Computed values

When Cr2F5 (C2/c) is calculated with r²SCAN+U, the distance to the next valence band of its spin is 0.06 eV.
We ran r²SCAN+rVV10 on Rb3Sc2TiTe6 (C2/m) and found that its distance to the next valence band of its spin is 0.28 eV.
We ran r²SCAN+U on Fe4OF7 (P2_1) and found that its distance to the next valence band of its spin is 0.12 eV.
When Cs3Hg2F9 (P-3m1) is calculated with DFT (r2SCAN), the distance to the next valence band of its spin is 0.00 eV.
When Zn2VO4 (Imma) is calculated with r²SCAN+U, the distance to the next valence band of its spin is 0.00 eV.
We ran DFT (r2SCAN) on Gd6TeO12 (R-3) and found that its distance to the next valence band of its spin is 0.01 eV.
We ran r²SCAN+U on Fe6OF11 (P1) and found that its distance to the next valence band of its spin is 0.28 eV and its distance to the valence top of the other spin is 0.04 eV.
We ran r²SCAN+U on NiTi3Sb2(PO4)6 (R3) and found that its distance to the next valence band of its spin is 0.13 eV and its distance to the valence top of the other spin is 2.47 eV.